We ran hybrid DFT (HSE06) on the (100) surface of Sb4SeTe5 (Imm2) (8.7 Å film) (remark: doubtful: it includes the strain energy of another functional's geometry) and found that its specific surface energy is 0.03 J m⁻². When CoCuIn2 (P6/mmm) is calculated with DFT-PBEsol, the density of states within about 0.4 eV of the Fermi energy is 0.710 states/eV per atom, the degree of spin polarisation around E_F is -51.09 % and the largest on-site spin moment is 1.039 μ_B.